DFT results

MnCoPt6 (P4/mmm) | r2SCAN meta-GGA (remark: not the ground state) | lattice constant a 3.882 Å | lattice constant c 7.826 Å
ordered Cd0.25Zn0.75S0.5Se0.5 (Pm, #6) | r2SCAN meta-GGA | lattice constant a 6.530 Å | lattice constant b 3.977 Å | lattice constant c 6.940 Å
FeNi5As (iron nickel arsenide) (P4/mmm, #123) | DFT (PBEsol) | lattice constant a 3.571 Å | lattice constant c 6.412 Å | density 8.618 g/cm³ | mean distance to the nearest neighbour 2.372 Å | mean distance from As to its 8 nearest neighbours 2.334 Å
LaCrOSe2 (C2/m, #12), substitutional cobalt impurity at the chromium site (12-fold site), 1 of 6 replaced | DFT (PBEsol) | lattice constant a 11.60 Å | lattice constant b 3.842 Å | lattice constant c 8.186 Å | mean distance from the doped site to its 2 nearest neighbours 1.952 Å | change in volume per atom -0.697 %
magnesium boron nitride (P4/mmm, #123), substitutional beryllium impurity at the boron site, 1 of 8 replaced | r2SCAN meta-GGA | lattice constant a 3.080 Å | lattice constant c 7.853 Å | mean distance from the doped site to its 2 nearest neighbours 1.516 Å | change in volume per atom -0.165 %
NiAs-type AlP (P63/mmc), As substituting for Al, 1 in 18 | r2SCAN meta-GGA | lattice constant a 3.594 Å | lattice constant c 5.745 Å | mean distance from the doped site to its 6 nearest neighbours 2.556 Å | change in volume per atom 0.872 %
Al6AsP5 (Cm, #8), substitutional germanium impurity at the phosphorus site (site 2 of 3), 1 of 15 replaced | r2SCAN meta-GGA | lattice constant a 6.773 Å | lattice constant b 11.70 Å | lattice constant c 6.785 Å | mean distance from the doped site to its 4 nearest neighbours 2.444 Å | change in volume per atom 0.896 %
intermetallic MgTaPd6 (P4/mmm, #123), substitutional copper impurity at the magnesium site, 1 of 4 replaced | r2SCAN meta-GGA | lattice constant a 3.933 Å | lattice constant c 7.799 Å | mean distance from the doped site to its 12 nearest neighbours 2.775 Å | change in volume per atom -0.732 %
Cu2HgSiS4 (Pmn21), Mo substituting for Hg, 1 in 4 | r2SCAN meta-GGA | lattice constant a 7.678 Å | lattice constant b 6.391 Å | lattice constant c 6.183 Å | mean distance from the doped site to its 4 nearest neighbours 2.416 Å | change in volume per atom -1.310 %
Pt2AgB (platinum silver boride) (R3m, #160) | r2SCAN meta-GGA | lattice constant a 3.121 Å | lattice constant c 20.44 Å | density 14.70 g/cm³ | mean distance to the nearest neighbour 2.328 Å | shortest distance between two atoms 2.147 Å
Fr3TeSe (P-6) | DFT (PBEsol) | lattice constant a 9.718 Å | lattice constant c 5.876 Å
AgAlO2 (Pna21), S substituting for O (3-fold site), 1 in 16 | HSE06 hybrid DFT | lattice constant a 5.443 Å | lattice constant b 7.109 Å | lattice constant c 5.511 Å | mean distance from the doped site to its 2 nearest neighbours 2.251 Å | change in volume per atom 3.691 %